Within GGA-PBEsol, Ta substituting for Rh in CsCl-type RhIn [Pm-3m] (6.25% Ta) is found to have a DOS within ~0.4 eV of E_F of 0.537 states/eV per atom.

Within r2SCAN+SOC, zirconium replacing calcium (next to 4 Au and 3 Pt) in orthorhombic Ca2PtAu [Amm2] (1 of 12 replaced) is found to have a DOS within ~0.4 eV of E_F of 0.457 states/eV per atom.

Within HSE, a neutral vacant scandium site (3-fold site) in monoclinic Sc6InS4 [P21/m] (44 atoms per supercell) is found to have a DOS within ~0.4 eV of E_F of 0.426 states/eV per atom.

Aluminum replacing iron in hexagonal CoFe [P-6m2] (1 of 18 replaced) was studied in GGA-PBEsol (remark: doubtful: it relaxed to a cell whose proportions differ from the given one's by over 8%), where its DOS within ~0.4 eV of E_F equals 1.478 states/eV per atom, its near-E_F spin polarization equals 17.07 %, its net spin magnetization integrated over the cell equals 21.75 Bohr magnetons and its maximum local spin moment equals 1.833 Bohr magnetons.

Within rev-vdW-DF2, tellurium replacing selenium in trigonal Hf6CoSe2 [P31m] (1 of 6 replaced) is found to have a DOS within ~0.4 eV of E_F of 0.619 states/eV per atom.

Within HSE, a neutral vacant lanthanum site in tetragonal KLaFe2O6 [P4/mmm] (40 atoms per supercell) is found to have a DOS within ~0.4 eV of E_F of 0.166 states/eV per atom, a near-E_F spin polarization of 27.82 % and a maximum local spin moment of 3.490 Bohr magnetons.

Within GGA-PBEsol, nickel replacing copper (8-fold site) in orthorhombic Ca2MgCu3Sn4 [C222] (1 of 9 replaced) is found to have a DOS within ~0.4 eV of E_F of 0.383 states/eV per atom.

Within r²SCAN, Hf4GaC3 [P63/mmc] is found to have a DOS within ~0.4 eV of E_F of 0.178 states/eV per atom.

Bromine replacing sulfur in tetragonal NiRh2S4 [I41/amd] (1 of 16 replaced) was studied in HSE, where its DOS within ~0.4 eV of E_F equals 0.430 states/eV per atom.

Nitrogen replacing carbon (site 2 of 2) in hexagonal HfNb4C3 [P63/mmc] (dopant: N, 5.56%) was studied in DFT-LDA, where its DOS within ~0.4 eV of E_F equals 0.590 states/eV per atom.

S substituting for N (next to 1 Mo and 5 Sc) in Sc3MoN4 [P2/c] (1 in 16) was studied in mBEEF, where its DOS within ~0.4 eV of E_F equals 0.201 states/eV per atom.

A neutral vacant chromium site (next to 8 Cr) in cubic WCr3 [Fm-3m] (32 atoms per supercell) was studied in r²SCAN (remark: doubtful: a missing or small moment may come from starting with too little spin, or none), where its DOS within ~0.4 eV of E_F equals 0.687 states/eV per atom.

Indium replacing silicon (next to 1 Ge, 4 Mo, 4 Si and 1 W) in tetragonal WMoGeSi3 [P4mm] (+0.75% equibiaxial strain parallel to (001), In doping level 16.7%) was studied in WC, where its DOS within ~0.4 eV of E_F equals 0.274 states/eV per atom.

Within DFT-LDA, In5AlN3P3 [P3m1] is found to have a DOS within ~0.4 eV of E_F of 0.069 states/eV per atom.

Within SG4, a neutral vacant selenium site (site 2 of 2) in hexagonal scandium monoselenide [P63/mmc] (32 atoms per supercell) is found to have a DOS within ~0.4 eV of E_F of 0.490 states/eV per atom.

Pd substituting for Al in Pt3Al [I4/mcm] (25% Pd) was studied in GGA-PBEsol, where its DOS within ~0.4 eV of E_F equals 0.875 states/eV per atom.